Compound  Space group  Method  Compression modulus [GPa]
SnSi$_{4}$ (tin silicide)  I4$_{1}$/amd, #141  GFN1-xTB (tight binding)  81